Simulation summary

compound & space group & case & theory & remark & bulk modulus [GPa] \\
\hline
AlCuBe$_2$Te$_4$ & I$\bar{4}$2m & - & HSE06 hybrid DFT & - & 56 \\
Mn$_2$Au$_7$ & P$\bar{3}$1m & - & DFT (PBEsol) & not the ground state & 153 \\
MgLi$_3$O & Pm$\bar{3}$m & - & DFT (PBEsol) & - & 38 \\
Tl$_2$ScLuSe$_4$ & P2/m & - & PET-OMat-S (machine-learned potential) & - & 42 \\
Zn$_2$Mn$_2$N & P4/mmm & - & MACE-MPA-0 (machine-learned potential) & - & 87 \\
AuV & P4/mmm & - & DFT (PBEsol) & - & 202 \\
Ge$_2$Si$_7$C$_3$ & Cm & - & PET-MAD-S 1.6 (machine-learned potential) & - & 120 \\
V$_2$B & I4/mcm & - & PET-OMAD-S (machine-learned potential) & - & 220 \\
Mo$_5$Nb$_2$ & R$\bar{3}$m & - & PET-OMat-S (machine-learned potential) & - & 229 \\
Co$_4$Fe$_3$Si & I4/mmm & - & DFT (PBEsol) & - & 219 \\
Ag$_2$Ba & Imma & constrained to the BaZn$_2$ lattice & MACE-MPA-0 (machine-learned potential) & - & 46 \\
Sn$_2$Cu$_4$Eu & I4/mcm & - & PET-OMat-S (machine-learned potential) & - & 79 \\
LaYNa$_2$Te$_4$ & P2/m & - & MACE-MPA-0 (machine-learned potential) & - & 25 \\
Ga$_6$NiSr & P4/mmm & - & r2SCAN meta-GGA & - & 75 \\
Sn$_2$ZnMg$_3$Si$_2$O$_{12}$ & P1 & - & SevenNet-l3i5+D3(BJ) (machine-learned potential) & - & 104 \\
NiGe2 & Fm-3m & - & DFT-LDA & - & 134 \\